DFT results

Within PBE0, Hf$_2$ZrMoO$_8$ in P-42m, tetragonal is found to have a calculated band gap of 3.9 eV.